Computed values

Calculations on GaAlF₆ (P312) with r²SCAN yield a high-frequency dielectric constant ε_∞ (r2SCAN) of 2.17. Calculations on YBi7Au4O18 (P1) with r²SCAN yield a high-frequency dielectric constant ε_∞ (r2SCAN) of 6.24.